Calculated properties

Within G0W0@r2SCAN, before the exciton, ZrHfN2IBr (P21/m) is found to have a calculated fundamental gap from G0W0 without electron–hole interaction of 3.22 eV.

Within r2SCAN, NbTiC (P3m1) (remark: the magnetic order is undecided) is found to have a net magnetic moment μ of 0.23 μB per atom.

SnPtU (F-43m) was studied in HSE06, where its calculated E_g equals 0.66 eV.

Within r2SCAN+D4, Sb7P (R3m) is found to have a net magnetic moment μ of 0.00 μB per atom.

AlPtFe (P63/mmc) was studied in r2SCAN, where its net magnetic moment μ equals 1.01 μB per atom.

Within r2SCAN, MgYLiB2N4 (P2/m) is found to have a bulk elastic modulus of 104 GPa.

RuZrB(311) (Pmma) was studied in r2SCAN, where its surface formation energy equals 2.60 J m⁻².

Within r2SCANh, AlInCu2S4 (I-4) is found to have a formation energy of -0.85 eV atom⁻¹.

The (109) surface of FeCo2Pd3 (P4/mmm) was studied in r2SCAN, where its surface formation energy equals 1.96 J m⁻².

Within HSE06, WLaN3 (Pca21) is found to have an atomic volume of 12.8 Å³/atom.

Li3As4O12(001) (P-1) was studied in HSE06, as a correction to r2SCAN+rVV10, where its ionisation energy calculated with HSE06 equals 10.13 eV and its hybrid-functional (HSE06) electron affinity at the most stable facet equals 8.17 eV.

Within r2SCAN, FeZrSi (Pnma) is found to have a ρ of 6.29 g/cm^3, an energy relative to the most stable decomposition products of -41 meV atom⁻¹, an atomization energy per atom of 5.71 eV atom⁻¹ and a N(E_F) of 0.25 per eV per atom.

ZnBe31C16 (I-43m) was studied in r2SCAN, where its bulk elastic modulus equals 204 GPa.

CrMgO4 (C2/m) was studied in r2SCAN, where its shear elastic modulus equals 43 GPa and its E equals 112 GPa.

Within r2SCAN+rVV10, SnI2 (P-3m1) is found to have a shear elastic modulus of 8 GPa and an E of 20 GPa.

Within r2SCAN+rVV10, Cu4LaCa2 (R-3m) is found to have a shear elastic modulus of 11 GPa and an E of 31 GPa.

Within r2SCAN+rVV10, Al12Cd4BaS21 (Fmm2) is found to have a ρ of 3.09 g/cm^3, an energy relative to the most stable decomposition products of 25 meV atom⁻¹ and an atomization energy per atom of 4.30 eV atom⁻¹.

FeKSi4O10 (P21212) was studied in r2SCAN+U, where its net magnetic moment μ equals 0.00 μB per atom.

Nb4SrNa3O12 (R-3c) was studied in r2SCAN, where its atomic volume equals 12.3 Å³/atom.

Within r2SCAN, MgO(10-10) (P63/mmc) is found to have a surface formation energy of 1.54 J m⁻². When MgO (Fm-3m) is measured, the mean surface energy is 1 J/m² (298 K, in vacuum or inert gas).

Within r2SCAN, a neutral missing O atom in Zr8Ba7O24 (Pm-3m) is found to have a vacancy-induced Δμ_tot of -2.99 μB.

Within RPBE, SnCu3(10-10) (P63/mmc) is found to have a DFT-RPBE adsorption energy E_ads of O of 1.14 eV, an adsorption energy of OOH calculated with the RPBE functional of 3.63 eV and a ΔE_O* − ΔE_OOH* from RPBE of -2.49 eV.

Within r2SCAN, rhombohedral Al4C3 (R-3m) is found to have a ρ of 2.98 g/cm^3, an energy relative to the most stable decomposition products of -220 meV atom⁻¹ and an atomization energy per atom of 5.54 eV atom⁻¹. Measurements on Al4C3 (R-3m) find a density of 2.99 g/cm³ (theoretical density).

CsRbSH2Se (P21) was studied in r2SCAN+rVV10, where its net magnetic moment μ equals 0.00 μB per atom.

Na2Ge2O5(510) (Ima2) was studied in r2SCAN (remark: perhaps lowered by a distortion), where its surface formation energy equals 1.00 J m⁻².

Within r2SCAN+rVV10, Bi2Rh (P31m) is found to have a calculated E_g of 0.00 eV. When Bi2Rh (phase not stated) is measured, the band gap is 0 eV (a metal, no gap).

SnTc2Br6 (P3) was studied in r2SCAN, where its shear elastic modulus equals 5 GPa and its E equals 15 GPa.

Ir (C2/m) was studied in r2SCAN, with faces that a learned potential relaxed and DFT didn't, where its 5 nm particle formation energy from slabs optimized with a machine learning potential rather than DFT equals 0.393 eV atom⁻¹.

Within r2SCAN, AlGaP2 (Pna21) is found to have a bulk elastic modulus of 89 GPa.

Within r2SCAN, Na2Si2O5 (Pccn) is found to have a net magnetic moment μ of 0.00 μB per atom.

sulvanite Cu3VS4 (P-43m) was studied in DD-r2SCANH with spin-orbit coupling, where its E_g^dir − E_g (DD-r2SCANH) equals 0.37 eV.

AlPt8PdCo4Fe2(113) (P4/mmm) was studied in r2SCAN, where its surface formation energy equals 1.93 J m⁻².